Simulation summary

crystal & system & method & remark & initial-state O 1s binding-energy shift (relative to its element's mean in the defect-free film) [eV] & initial-state O 1s binding-energy shift (relative to the same atom without the defect) [eV] \\
\hline
amorphous In-Ga-Zn oxide (In:Ga:Zn = 4:2:3) & O atom (bonded to 3 In and 1 Zn; 2.24 Å from the defect) at interstitial H (charge +1; as a hydroxyl; nearest metals Zn at 2.3 Å, Zn at 2.4 Å, Zn at 2.4 Å, In at 2.5 Å and Ga at 3.0 Å) & DFT-r2SCAN & not checked against measurements; a learned potential made the glass; without the cell's charged background, about 0.2 eV higher per unit of positive charge; with the core hole its sign may differ & -0.20 & 0.02 \\
Ga2O3 in the amorphous state & O atom (bonded to 2 Ga; 3.15 Å from the defect) at an O vacancy (charge 0; the missing O was bonded to 4 Ga; nearest metals Ga at 1.5 Å, Ga at 1.8 Å, Ga at 2.3 Å, Ga at 2.3 Å and Ga at 3.4 Å) & DFT-r2SCAN & not checked against measurements; a learned potential made the glass; with the core hole its sign may differ & -0.92 & -0.45 \\
low-density non-crystalline InGaZnO4 (mass density 5.24 g/cm³) & O atom (neighbours Ga at 1.82 Å (which has 4 O), Zn at 1.94 Å (3 O), Zn at 1.96 Å (4 O); 2.62 Å from the defect) at interstitial H (charge -1; as H on metal; nearest metals Zn at 1.7 Å, Zn at 1.8 Å, Zn at 2.9 Å, In at 3.0 Å and Ga at 3.6 Å) & DFT-r2SCAN & not checked against measurements; a learned potential made the glass; usually not the lowest form at this charge; includes a lasting rearrangement of the glass; without the cell's charged background, about 0.2 eV higher per unit of positive charge; with the core hole its sign may differ & -0.76 & -0.74 \\
amorphous InGaZnO_x (In/Ga/Zn molar ratio 2/1/1) & O atom (bonded to 3 In; to 4 In without the defect; 3.59 Å from the defect) at an O vacancy (charge +2; the missing O was bonded to 1 In and 2 Ga; nearest metals Ga at 2.3 Å, In at 2.5 Å, Ga at 2.6 Å, In at 3.1 Å and In at 3.6 Å) & DFT-r2SCAN & not checked against measurements; a learned potential made the glass; without the cell's charged background, about 0.2 eV higher per unit of positive charge; with the core hole its sign may differ & -0.33 & -0.69 \\